MACE-MPA-0 (machine-learned potential) run on ordered Zr0.5Ti0.5O2 (P-42_1m) finished: enthalpy of formation = -3.30 eV/atom [experiment: ZrTiO4 (Pbcn): formation enthalpy = -2024.1 kJ/mol (298 K)]
vdW-DF3-opt1 run on MgZrIrAl intermetallic (F-43m) (remark: doubtful: it includes the strain energy of another functional's geometry) finished: enthalpy of formation = -0.65 eV/atom
r2SCAN meta-GGA run on BeHg3Te2S2 (Cmm2) finished: enthalpy of formation = -0.31 eV/atom
HSE06 hybrid DFT run on LaAg2Zn (R-3m) (remark: doubtful: it includes the strain energy of another functional's geometry) finished: enthalpy of formation = -0.25 eV/atom